First-principles data

* MgRuIrGa (F-43m), on the lattice of MgRuIrSn: DFT (PBEsol) density of electronic states g(E) within roughly 0.2 eV on either side of the Fermi level 0.989 states/eV per atom, mean Fermi speed 4.434 10⁵ m/s, Drude ħω_p (rms average over x, y and z) 6.306 eV, bulk resistivity × MFP, directional mean 6.534 10⁻¹⁶ Ω m²
* Ir₂Au (Fd3̄m), on the lattice of Ni2Au: DFT (PBEsol) density of electronic states g(E) within roughly 0.2 eV on either side of the Fermi level 1.242 states/eV per atom, Drude ħω_p (rms average over x, y and z) 5.266 eV, bulk resistivity × MFP, directional mean 5.951 10⁻¹⁶ Ω m²